Calculations on Na substituting for Ge in HfGeO4 (space group C2/c) (1 in 4) with r2SCAN yield a cell parameter a of 7.063 Å, a b-axis length of 10.47 Å, a lattice parameter c of 4.997 Å, an average distance from the impurity site to the 4 nearest atoms of 2.110 Å and an atomic volume change ΔΩ/Ω0 of 4.325 %.
With HSE12, we obtain for orthorhombic Cu2AsSe2S(010) surface (space group Cmc21) (11.0 Å film) a work function Φ of 6.05 eV.
With r2SCAN+D3(BJ), we obtain for the (11-20) surface of FrYO2 (space group P63/mmc) (5.3 Å film) an E_surf of 0.92 J/m².
With HSE06, we obtain for orthorhombic Ba2MgP2(100) surface (space group Cmc21) (8.9 Å film) an ionisation energy of 3.49 eV.
Calculations on tetragonal ordered Mg0.5Zn0.5O(100) surface (space group P-4m2) (14.6 Å film) with SevenNet-l3i5+D3(BJ) (machine-learned potential) yield an E_surf of 1.41 J/m².
Calculations on tetragonal In2GaAl2Sb5 (space group I-4m2) with HSE06 yield a calculated direct band gap of 1.001 eV.
Calculations on the Ni_Cu defect in monoclinic Ba2Cu2SSe2 (space group C2/m) (1 in 8) with PET-OMat-S (machine-learned potential) yield an energy of substitution of 0.62 eV.
With PBEsol, we obtain for Si substituting for N in MgHfN2 (space group R-3m) (1 in 14) (remark: doubtful) a net spin magnetic moment per cell of 0.406 μB and a largest on-site spin moment of 0.080 μB.
With SevenNet-l3i5 (machine-learned potential), we obtain for monoclinic In3Au6Bi2Sb (space group Cm) an E_form of -0.11 eV/atom.
With PBEsol, we obtain for the Ba_K defect in cubic K2HfNbO6 (space group Fm-3m) (1 in 8) an energy of substitution of -4.60 eV.
Calculations on triclinic Mg2Ag4Ga2OF13 (space group P1) (close pair) with PBE0 (remark: doubtful) yield a calculated widest DOS gap near the Fermi level EF of 1.976 eV.
Calculations on the (110) surface of NiBi2 (space group Pa-3) (4.6 Å film) with PBEsol (remark: doubtful: the average over energy may be far from the value at the Fermi level itself, and can even change the other way) yield a N(E) within ~0.4 eV of EF of 0.565 states/eV per atom.
Calculations on orthorhombic VW2Si6 (space group C222) with r2SCAN yield a N(E) within ~0.4 eV of EF of 0.264 states/eV per atom.
With r2SCAN, we obtain for tetragonal Ba3Pd4Au4 (space group I-42m) (remark: doubtful: the average over energy may be far from the value at the Fermi level itself, and can even change the other way) a N(E) within ~0.4 eV of EF of 0.228 states/eV per atom.
Calculations on the As_S defect in tetragonal magnesium monosulfide (MgS) (space group P42/mnm) (1 in 16) with r2SCAN+rVV10 yield a net spin magnetic moment per cell of 1 μB and a largest on-site spin moment of 0.346 μB.
With PET-OMAD-S (machine-learned potential), we obtain for rhombohedral AgTlO2(11-20) surface (space group R-3m) (6.9 Å film) an E_surf of 0.55 J/m².
Calculations on the Co_Ni defect in cubic ZrNi4In (space group F-43m) (1 in 16) with MACE-MPA-0 (machine-learned potential) yield an energy of substitution of 0.36 eV.
With PBEsol, we obtain for trigonal Cs2MgCrH6 (space group P-3m1) an elastic constant C44 of 6.02 GPa, a largest on-site spin moment of 1.504 μB, an isotropic Poisson ratio (VRH) of 0.258, a polycrystalline P-wave velocity of 3.175 km s⁻¹, a shear sound speed (polycrystalline) of 1.814 km s⁻¹ and a Debye characteristic temperature from elastic data of 233.8 K.
Calculations on the V_Rb^{0} defect (next to 4 Cu, 4 S and 1 Te) in orthorhombic Rb2Cu2STe (space group Amm2) (36-atom cell) with HSE06 yield a calculated widest DOS gap near the Fermi level EF of 2.268 eV, a calculated energy gap between occupied and unoccupied states of 0.000 eV, a net spin magnetic moment per cell of 1 μB and a largest on-site spin moment of 0.077 μB.
Calculations on tetragonal Hf5TiZr2O2 (space group I4/mmm) with PBEsol yield a volume of 17.3 A^3/atom.
With r2SCAN, we obtain for cubic Fe13Ge3 (space group Pm-3m) a N(E) within ~0.4 eV of EF of 0.643 states/eV per atom, a spin polarization near the Fermi level of -43.54 % and a largest on-site spin moment of 2.873 μB.
Calculations on the W_Ti defect in Ruddlesden–Popper Sr3Ti2O7 (space group I4/mmm) (1 in 4) with DSH (remark: doubtful: the moment doesn't fit the electron count, so bands are partly filled on this k-mesh) yield a calculated widest DOS gap near the Fermi level EF of 2.869 eV, a calculated energy gap between occupied and unoccupied states of 0.000 eV, a net spin magnetic moment per cell of 1.499 μB and a largest on-site spin moment of 0.814 μB. As measured, undoped Sr3Ti2O7 (layered perovskite, I4/mmm) has a band gap of 3.2 eV.
With r2SCAN, we obtain for orthorhombic Fe8Al5ZnGe2 (space group Amm2) (close pair) (remark: doubtful: the cells may be in different spin or electronic states, so their differences needn't come from the stated change) a pair interaction energy (negative = attractive) of 0.486 eV.
Calculations on Ru2Cl5I (space group Amm2) with HSE06+D3(BJ) yield a N(E) within ~0.4 eV of EF of 0.419 states/eV per atom.